pristine RuAl (110) facet, surface Ru atom (bonded to 6 Al and 4 Ru, and to Al of the adsorbate; level with the adsorbate-free surface's top heavy atom) beside reacted AlMeCl2 (split into CH3AlCl (on Ru) and Cl (on Al and Ru)), coverage 1.00 per nm² by r2SCAN ΔSCF on r2SCAN+rVV10 geometries (remark: its lab check passed, but had no case like this; other products may be lower) -> Ru 3d5/2 CLS relative to the substrate component 0.01 eV, initial-state term of ΔE_B(Ru 3d5/2) relative to the substrate line 0.03 eV, Ru 3d5/2 final-state shift vs. the substrate line -0.02 eV